Calculated properties

Compound, Symmetry, Case, Theory, Mean atomic volume [Å³ per atom]
RbFeZnAs2, Cmme, -, r2SCAN+rVV10, 23.1
ScBr3 (scandium bromide), No. 167, -, r2SCAN+rVV10, 28.2
CuMn2Ge2O6(OH)4, No. 14, -, r2SCAN meta-GGA, 8.8
YbIBr, No. 87, -, r2SCAN+rVV10, 39.2
Mg2TeS, Cmmm, -, GGA-PBE, 29.5
EuTiN2 (europium titanium nitride), No. 166, -, r2SCAN meta-GGA, 12.2
BaTiF6 (barium titanium fluoride), No. 166, -, r2SCAN+rVV10, 14.0
LuSCl, No. 186, -, r2SCAN+rVV10, 25.6
Cs7Fe4As4Br5, No. 123, -, r2SCAN meta-GGA, 31.7
Cs2Pt3Se4 (cesium platinum selenide), No. 69, -, GGA-PBE, 31.5
L21 Rh2MnAl, -, -, r2SCAN meta-GGA, 13.6
Li2Cr3WO8 (lithium chromium tungsten oxide), No. 9, -, r2SCAN+U, 10.0
YCoP (yttrium cobalt phosphide), No. 109, NM calculation, r2SCAN meta-GGA, 16.6
Mn2Fe2Se5, I-4, -, r2SCAN meta-GGA, 30.6
NaMn2PO, No. 99, -, r2SCAN meta-GGA, 17.4
Ni3In2 intermetallic, No. 194, -, BEEF-vdW, 16.0